Calculated properties

r²SCAN+rVV10 predicts that amorphous Si52N25C23 at 2.590 g/cm³ (remark: a learned potential made the glass) has a harmonic phonon specific heat at 100 K of 0.187 J/(g K), a harmonic phonon specific heat at 150 K of 0.357 J/(g K), a harmonic phonon specific heat at 200 K of 0.511 J/(g K), a harmonic phonon specific heat at 250 K of 0.640 J/(g K), a harmonic phonon specific heat at 300 K of 0.744 J/(g K) and a harmonic phonon specific heat at 400 K of 0.889 J/(g K).